Relaxed structures from a DFT study of the reaction RhCl(CO)2* → Rh(CO)2* + Cl* on Si-terminated MnP-type RhSi(011) (axes b < a < c) precovered with 12.6 H per nm²

They can include metastable forms and reference structures, such as a clean host or a free molecule. Learned potentials proposed many of the starting structures, and made any amorphous part.

A slab (H20Rh48Si48), relaxed in rev-vdW-DF2 with the first 48 atoms held:
116
Lattice="13.2151 0 0 -5.5688 11.9845 0 0 0 25" pbc="T T F"
Si 12.645 1.027 6
Si 5.431 1.414 6
Si 7.949 4.023 6
Si 0.735 4.41 6
Si 3.253 7.019 6
Si 9.255 7.406 6
Si -1.443 10.016 6
Si 4.559 10.403 6
Rh 10.353 0.718 6.726
Rh 1.421 2.201 6.726
Rh 5.657 3.714 6.726
Rh 9.94 5.197 6.726
Rh 0.961 6.71 6.726
Rh 5.244 8.194 6.726
Rh -3.735 9.707 6.726
Rh 0.548 11.19 6.726
Rh 3.475 0.243 6.992
Rh 7.711 1.756 6.992
Rh -1.221 3.239 6.992
Rh 3.015 4.752 6.992
Rh 7.298 6.235 6.992
Rh -1.681 7.748 6.992
Rh 2.602 9.231 6.992
Rh 6.838 10.744 6.992
Si 3.701 2.543 7.718
Si 9.702 2.93 7.718
Si -0.995 5.539 7.718
Si 5.006 5.926 7.718
Si 7.524 8.535 7.718
Si 0.31 8.922 7.718
Si 2.828 11.531 7.718
Si -4.386 11.918 7.718
Si 0.161 2.173 8.795
Si 6.162 2.559 8.795
Si 8.68 5.169 8.795
Si 1.466 5.556 8.795
Si 3.984 8.165 8.795
Si -3.23 8.552 8.795
Si -0.712 11.161 8.795
Si 5.289 11.548 8.795
Rh 6.848 0.35 9.521
Rh 11.084 1.863 9.521
Rh 2.152 3.346 9.521
Rh 6.388 4.859 9.521
Rh -2.544 6.343 9.521
Rh 1.692 7.856 9.521
Rh 5.975 9.339 9.521
Rh -3.004 10.852 9.521
Rh 8.42 2.908 9.731
Rh 8.05 7.376 9.701
Rh 4.236 1.403 9.765
Rh -0.471 4.393 9.792
Rh 3.742 5.931 9.767
Rh -0.952 8.928 9.774
Rh 3.363 10.384 9.766
Rh 7.569 11.909 9.775
Si 9.114 0.731 10.422
Si 1.956 1.077 10.442
Si 4.414 3.737 10.444
Si 10.438 4.045 10.423
Si -0.276 6.721 10.432
Si 5.788 7.069 10.425
Si 1.09 10.066 10.433
Si 8.233 9.686 10.47
Si 11.572 0.668 11.646
Si 9.353 6.354 11.631
Si 5.591 0.303 11.65
Si 0.911 3.272 11.67
Si 6.879 3.735 11.684
Si 2.168 6.691 11.651
Si 4.713 9.274 11.663
Si -2.541 9.716 11.681
Rh 7.067 6.065 12.143
Rh 7.594 1.501 12.228
Rh 3.287 0.027 12.265
Rh 11.807 2.949 12.293
Rh 2.891 4.468 12.289
Rh -1.813 7.492 12.277
Rh 2.385 8.993 12.28
Rh 6.69 10.439 12.308
Rh 0.61 0.961 12.41
Rh 4.911 2.471 12.389
Rh 9.184 4.037 12.393
Rh 0.219 5.465 12.419
Rh 4.409 6.986 12.388
Rh 8.735 8.518 12.403
Rh -0.271 9.994 12.384
Rh 4.016 11.448 12.382
Si -2.067 5.191 12.964
Si 9.814 1.81 13.263
Si 2.67 2.179 13.303
Si 5.163 4.858 13.289
Si 0.415 7.852 13.31
Si 6.468 8.138 13.295
Si -4.264 10.813 13.313
Si 1.785 11.181 13.289
H 7.407 1.668 13.791
H -1.155 2.721 13.836
H -2.148 7.674 13.829
H 2.606 8.927 13.845
H -2.085 11.915 13.833
H 2.78 4.644 13.856
H 0.636 5.731 13.941
H 4.42 7.34 13.945
H -0.257 10.347 13.942
H 6.525 10.602 13.869
H 4.314 11.628 13.943
H 0.63 1.189 13.993
H 5.166 2.66 13.954
H 9.9 1.776 14.758
H 2.498 2.293 14.782
H 5.379 4.761 14.768
H 0.563 7.771 14.796
H 6.361 8.226 14.79
H -4.041 10.624 14.783
H 1.62 11.331 14.766
